clean Ru(0001) vs. methylated amorphous SiO2 as a proxy for SiOCH, with Si-CH3 and OH densities of 2.8 and 1.4 nm⁻², initial uptake of tricarbonyl(2,3-dimethylbutadiene)ruthenium after the inhibitor aniline (100 Pa; a full layer wherever it stays), precursor supplied at 10 Pa / transition-state theory on rev-vdW-DF2//r2SCAN+rVV10 (no better than guessing on published processes) (remark: this method missed its lab check on sticking probabilities; first steps on ideal surfaces, not a film's selectivity; one patch of a glass that a learned potential made; the slab may have a lower form; this approach missed its lab check on selectivity; uptake on Ru(0001) may be too high; uptake on SiOCH is rough) / log10 of the uptake rate ratio of Ru(0001) to SiOCH at 150 °C: 14.3